Simulation summary

DFT (r2SCAN) gives an In atom (neighbours O at 2.07, 2.11, 2.13, 2.20, 2.39 and 2.40 Å; nearest metal Zn at 2.84 Å; 5.5 Å from the defect) at an O vacancy with one H 2.8 Å away (charge 0; as H on metal; the missing O was bonded to 1 Ga and 3 Zn; the metals nearest to the vacant site are Zn at 1.9 Å, In at 2.2 Å, Zn at 2.6 Å, Zn at 2.7 Å and Zn at 3.1 Å) in amorphous InGaZnO4 (cooled at 3 K/ps) (remark: a learned potential made the glass; it may ionize in a larger cell; this form is never the stable one in HSE06) a s-channel spin population in the atom's projector augmented-wave sphere of 0.002 electrons, a l = 1 projected spin population in the atom's PAW augmentation sphere of 0.001 electrons and a d-projected spin population within the atomic PAW sphere of 0.000 electrons.